First-principles data

Crystal & Space group & Method & ΔH_f [eV per atom] & expt. \\
\hline
InAsO4 & I4_1/a, No. 88 & LDA & -1.57 & InAsO4 (phase not stated): formation enthalpy -233.8 kcal/mol (298 K) \\
Ga3AlP2Sb2 & P3m1, No. 156 & r2SCAN & -0.34 & - \\
D022 NbAl3 & - & PET-OMat-S (machine-learned potential) & -0.42 & - \\
RuIr3 & Pmmm, No. 47 & PET-OMAD-S (machine-learned potential) & -0.01 & - \\
Al2ZrO5 & Cmcm, No. 63 & MACE-MPA-0 (machine-learned potential) & -3.24 & - \\
Cu5Al & F-43m, No. 216 & MACE-MPA-0 (machine-learned potential) & 0.02 & - \\
K4SSe & R-3m, No. 166 & PBEsol & -1.08 & - \\
Mg2Zn2SeS3 & C2, No. 5 & BEEF-vdW & -1.14 & - \\